Q: What does r²SCAN give for Mg2Pt9Sb in P4/mmm?
A: The mean Bader basin volume (Mg) is 4.9 Å³, the mean Bader basin volume (Pt) is 18.1 Å³ and the mean Bader basin volume (Sb) is 14.9 Å³.